Simulation summary

Compound  Symmetry  Case  Theory  Remark  Result
Al$_{8}$P$_{3}$As$_{4}$Sb  Pm  neutral vacant Sb site, 64-atom cell  DFT (PBEsol)  doubtful: the moment doesn't fit the electron count, so bands are partly filled on this k-mesh  net spin moment of the cell 0.745 μB; largest spin moment on one atom 0.059 μB
Ba$_{2}$BiTaO$_{6}$  R$\bar{3}$  Pd on the Bi site, 1 in 4  HSE06 hybrid DFT  doubtful  net spin moment of the cell 1.003 μB
LaCo  P63/mmc  neutral Co-on-La antisite, 32-atom cell  SOGGA  doubtful: the cell, or its vacuum, may be too small for this result  net spin moment of the cell 8.525 μB
Ba2AuSb  Fm-3m  neutral Sb vacancy, 32-atom cell  r2SCAN+rVV10  doubtful  net spin moment of the cell 0.236 μB; largest spin moment on one atom 0.015 μB
VPt$_{14}$Ni  P4/mmm  neutral H at an interstitial site, 32-atom cell  DFT (PBEsol)  doubtful: this method may have relaxed the cell to another structure than the given one  net spin moment of the cell 1.326 μB; largest spin moment on one atom 0.550 μB
ordered WS$_{0.25}$Te$_{1.75}$  Pm  As on the Te site (site 6 of 7), 1 in 14  rVV10  doubtful: the moment doesn't fit the electron count, so bands are partly filled on this k-mesh  net spin moment of the cell 0.631 μB; largest spin moment on one atom 0.104 μB
BaGa$_{2}$B$_{2}$O$_{7}$  Cmcm  neutral vacant Ga site, 24-atom cell  DFT-LDA  -  net spin moment of the cell 3 μB; largest spin moment on one atom 0.587 μB
SrCuSeF  P4/nmm  Sb on the Se site, 1 in 8  r2SCAN+D3(BJ)  doubtful  net spin moment of the cell 0.333 μB; largest spin moment on one atom 0.051 μB
MgCd2STe2  Cm  V substituting for Cd (site 3 of 4), 1 in 12  r2SCAN meta-GGA  -  net spin moment of the cell 3 μB; largest spin moment on one atom 2.646 μB
Pb$_{6}$SnSe$_{2}$Te$_{5}$  I4mm  As on the Te site (site 1 of 5), 20% As  DFT-LDA  doubtful  net spin moment of the cell 0.000 μB; largest spin moment on one atom 0.000 μB
MnAl  Pm$\bar{3}$m  Mg on the Mn site, 1 in 16  HSE06 hybrid DFT  doubtful  net spin moment of the cell 54.67 μB
Ga2S2Te  I41md  Se substituting for Ga, 1 in 12  r2SCAN meta-GGA  -  net spin moment of the cell 1 μB; largest spin moment on one atom 0.190 μB
C40 CrSi$_{2}$  P6$_{2}$22  Ta on the Cr site, 1 in 9  r2SCAN meta-GGA  -  net spin moment of the cell 0.938 μB; largest spin moment on one atom 0.332 μB
NiBF5  C2/c  O substituting for F (site 1 of 3), 1 in 20  BEEF-vdW  not the ground state  net spin moment of the cell 9 μB; largest spin moment on one atom 1.811 μB
rock-salt SrO  Fm-3m  Ta substituting for Sr, 1 in 16  DFT-LDA  doubtful  net spin moment of the cell 0.001 μB; largest spin moment on one atom 0.000 μB
Sr$_{3}$WO$_{6}$  R$\bar{3}$  Ta on the W site (site 1 of 2), 1 in 4  mBJ  -  net spin moment of the cell 1 μB; largest spin moment on one atom 0.155 μB